Computed values

At the GGA-PBEsol level, Ag5Ga4 (I4/mmm) shows a volume of 16.6 Å³ per atom.
According to vdW-DF3-opt2, Sn5S7 (P-3m1) (under biaxial strain of +1.6% in the (0001) plane) has a density of states within about 0.4 eV of the Fermi level of 0.396 states/eV per atom.
At the GGA-PBEsol level, Zn2SeTe (R3m) (R3m order with 12% unlike pairs) shows a volume of 25.1 Å³ per atom.
At the r²SCAN level, ordered Ga0.25Al0.75N (Imm2) shows a volume of 10.1 Å³ per atom.